Computed values

compound; symmetry; system; method; ionization potential (IP) [eV]
CaMoO4; I41/a; (001) surface, 8.3 Å film; PBE; 7.13